Mo3CoNi2Si3 (molybdenum cobalt nickel silicide) (space group Imm2, No. 44), (010)-oriented surface, 4.0 Å thick / DFT (LDA) / density of states within about 0.2 eV of the Fermi level: 0.733 states/eV per atom
intermetallic Cu3Al2 (space group R-3m, No. 166) / AM05 / density of states within about 0.2 eV of the Fermi level: 0.272 states/eV per atom
SrPdP (space group I41md), (100) surface, 8.4 Å film / r2SCAN+SOC / density of states within about 0.2 eV of the Fermi level: 0.618 states/eV per atom
Ca2VIr3 (space group P63/mmc), (10-10) surface, 9.5 Å film / r2SCAN+SOC / density of states within about 0.2 eV of the Fermi level: 0.748 states/eV per atom
TaWC2 (space group P-6m2), (11-20) surface, 7.4 Å film / HSEsol / density of states within about 0.2 eV of the Fermi level: 0.375 states/eV per atom
Ni6Cu3Sn2Sb (nickel copper tin antimonide) (space group P-3m1, No. 164), (10-10)-oriented surface, 7.2 Å thick / r2SCAN+rVV10 (remark: doubtful) / density of states within about 0.2 eV of the Fermi level: 0.674 states/eV per atom
intermetallic MgLa2 (space group Cmcm, No. 63) / r2SCAN+SOC / density of states within about 0.2 eV of the Fermi level: 1.158 states/eV per atom
Zr4AgZn (space group P4/mmm), (110) surface, 6.9 Å film / BEEF-vdW / density of states within about 0.2 eV of the Fermi level: 1.388 states/eV per atom
AlB2-type B2Ti / DFT (r2SCAN) / density of states within about 0.2 eV of the Fermi level: 0.134 states/eV per atom
YIr3 (space group C2/m), (100) surface, 12.9 Å film / vdW-DF-cx / density of states within about 0.2 eV of the Fermi level: 0.966 states/eV per atom
intermetallic Mg3Pd4Al2 (space group P-3m1, No. 164), (10-11)-oriented surface, 10.3 Å thick / r2SCAN+rVV10 / density of states within about 0.2 eV of the Fermi level: 0.376 states/eV per atom
Ni2Si (nickel silicide) (space group Fm-3m, No. 225), (111)-oriented surface, 6.1 Å thick / DFT (LDA) / density of states within about 0.2 eV of the Fermi level: 0.317 states/eV per atom
Ti2C (titanium carbide), (100)-oriented film, around 10 angstroms thick, outermost titanium swapped out for tantalum / DFT (LDA) / density of states within about 0.2 eV of the Fermi level: 0.796 states/eV per atom
TiNb2Ru6Al3 (space group Immm), (001) surface, 19.4 Å film / HSE12s / density of states within about 0.2 eV of the Fermi level: 0.267 states/eV per atom
ordered HfTa0.5Nb0.5Ge (space group Immm, No. 71), (001)-oriented surface, 7.3 Å thick / DFT-PBEsol / density of states within about 0.2 eV of the Fermi level: 0.593 states/eV per atom
intermetallic AuAgCu2 (space group Pmmm, No. 47), (110)-oriented surface, 8.8 Å thick / hybrid DFT (HSE06) (remark: doubtful) / density of states within about 0.2 eV of the Fermi level: 0.323 states/eV per atom